Simulation summary

compound  symmetry  case  functional  remark  result
wurtzite AlN with Ca on 25% of the cation sites and Si on 25% of the cation sites  -  stress-free, one quasi-random Al24Ca12Si12N48 cell  HSE06  the same calculation in r2SCAN+rVV10 missed its lab check  ε∞,⊥ 4.42; high-frequency relative permittivity ε∞ along c 4.48
*HCN → *CH + *N on theta-CuAl2(001) (Al-terminated)  -  -  harmonic transition-state theory on rev-vdW-DF2  this method missed its lab check on barriers  common logarithm of the rate constant of the back reaction in s⁻¹ per site, at 300 °C and unit coverages -7.7; log10 of the reaction probability per incident gas molecule at 300 °C 0.0
the gas-phase reaction HfCl2(NMe2)2 → HfCl(NMe2)2 + Cl  -  -  a collision-limit estimate on PBE0-D3(BJ)  not checked against measurements  maximum possible log10 k∞ at 200 °C, k∞ in s⁻¹ -40.8; maximum possible log10 k∞ at 300 °C, k∞ in s⁻¹ -30.8; maximum possible log10 k∞ at 400 °C, k∞ in s⁻¹ -23.7
hexagonal TaSi2 (tantalum disilicide)  P6222  vacancy-assisted Mg migration, Si-site species + V_Si pair, chemical-potential range cut off by elemental precipitation or spontaneous vacancies, stability against other compounds not imposed  RPBE on r2SCAN geometries  the same calculation in r2SCAN missed its lab check; diffusion in real samples may be far faster  activation energy of diffusion with equilibrium vacancies, Ta-rich 1.98 eV; activation energy of diffusion with equilibrium vacancies, Si-rich 2.65 eV